Calculated properties

Task: estimate the LDA on r²SCAN+rVV10 geometries result for an unsupported 5-cation-layer HfO2 (211) slab cleaved from the antipolar Pbca phase (indexed on a 10.0 × 5.2 × 5.0 Å cell, with 4 × (O replaced by NH) on each face per 89 Å² cell) (remark: not checked against measurements; sensitive to the arrangement of H).
Answer: abs. face-to-face vacuum-level offset 0.00 eV

Q: What does LDA on r²SCAN+rVV10 geometries give for an unsupported 6-cation-layer Hf0.5Zr0.5O2 (100) slab cleaved from the antipolar Pbca phase (indexed on a 10.0 × 5.2 × 5.1 Å cell, Hf and Zr in alternate planes, with 2 NH3 taken up on each face per 27 Å² cell) (remark: not checked against measurements; sensitive to the arrangement of H)?
A: The abs. face-to-face vacuum-level offset is 0.00 eV.

Task: estimate the r²SCAN on r²SCAN+rVV10 geometries result for a P42/mnm bct ZnO (100) film, free-standing, 6 cation layers (indexed on a 5.5 × 5.5 × 3.3 Å cell, 2×1 cell, with 4 H2O taken up on each face per 36 Å² cell) (remark: not checked against measurements; some molecules are loosely bound and turn easily; sensitive to the arrangement of H).
Answer: abs. face-to-face vacuum-level offset 0.00 eV